DFT results

Task: estimate the DFT-r2SCAN result for K2AgYI6 [R3].
Answer: mean electron mass 0.65 electron masses

Task: estimate the r²SCAN+D4 result for monoclinic intermetallic RbKAuBi [P2₁/m].
Answer: mean electron mass 0.49 electron masses